Computed values

DFT (PBEsol) run on FeNZr₃(110) slab (Cmcm), 6.2 Å film finished: E_vac − EF = 3.1 eV
BEEF-vdW run on ZrCuGa (P-6m2), Sc substituting for Zr (site 1 of 2), 1 in 12 finished: substitution energy = -0.1 eV
DFT (r2SCAN) run on C₂SbSnZr₄(11-20) slab (P-6m2), 5.1 Å film (remark: doubtful) finished: density of states N(E) averaged over approximately EF ± 0.2 eV = 0.520 states/eV per atom
optB88-vdW run on SiTa₃(100) slab (I-4), 10.2 Å film finished: density of states N(E) averaged over approximately EF ± 0.2 eV = 0.772 states/eV per atom
hybrid DFT (HSE06) run on NbRh₂Ru₄Ta (Pmm2), neutral ruthenium vacancy (VRu) (site 1 of 4), 32-atom cell, from the pure elements (remark: doubtful: it includes the strain energy of another functional's geometry) finished: formation energy = 2.9 eV
r²SCAN+D3(BJ)-ATM+SOC run on N₂OZr₂(101) slab (I4/mmm), 3.8 Å film (remark: doubtful: it includes the strain energy of another functional's geometry) finished: specific surface energy = 1.1 J/m²
hybrid DFT (HSE06) run on Ag₂SrTe₂(001) slab (C2/c), 6.8 Å film finished: avg. NN distance rNN = 2.927 Å, separation of the film's two opposite outermost atomic planes = 3.978 Å, minimum interatomic distance = 2.850 Å
revM06 run on SiSn₂Sr₆ (P31m), neutral tin vacancy (VSn), 27-atom cell (remark: doubtful: a hybrid seldom loses a moment, so this one has probably kept a false state from its start) finished: calculated width of the largest electronic gap close to EF = 1.591 eV, calculated highest occupied to lowest unoccupied eigenvalue gap = 1.591 eV, total magnetization of the cell = 0.000 Bohr magnetons, largest on-site spin moment = 0.000 Bohr magnetons